Calculated properties

compound, space group, method, remark, theoretical band gap [eV]
tetragonal TaRb₂SBr₅, "I4mm, tetragonal", DFT-HSE06, -, 2.69
monoclinic Er₂TbNa₃Te₆, "C2/m, monoclinic", DFT-HSE06, 4f levels left out, 1.79